Computed values

With r2SCAN shifted to the HSE06 gap, we obtain for Ag₂O₄Sr in No. 88 a theoretical onset energy in excess of the band gap Eg of 0.20 eV, a direct optical absorption onset E_onset at 10 μm⁻¹ of 3.06 eV, an optical absorption coefficient for vertical transitions at a wavelength of 589 nm of 0.00 per μm and an ideal solar cell efficiency η (thickness L = 0.5 μm, direct absorption) of 8.6 %. Calculations on Ba2GeS4 in P21/m with r2SCAN+rVV10 shifted to the HSE06 gap yield a refractive index extrapolated to infinite wavelength of 2.20, a high-frequency dielectric constant of 4.86, a real part of the complex refractive index at 589 nm of 2.29, a long-wavelength birefringence of 0.048, a birefringence Δn at 589 nm of 0.054 and a V-number of 19. Calculations on Al₈LaSc₃ in No. 160 with DFT-r2SCAN yield a ρλ along the worst axis of 25.4 ×10⁻¹⁶ Ω m². With r2SCAN+rVV10, we obtain for AcBrS in No. 14 an electron density-of-states effective mass of 1.3 m_0, an effective density of states at the conduction band edge at room temperature of 3.5e+19 cm⁻³, a gap to the next-higher conduction band of 0.18 eV, a mh* of 1.2 m_0, a density of states effective mass of holes of 4.5 m_0 and a NV (300 K) of 2.4e+20 cm⁻³.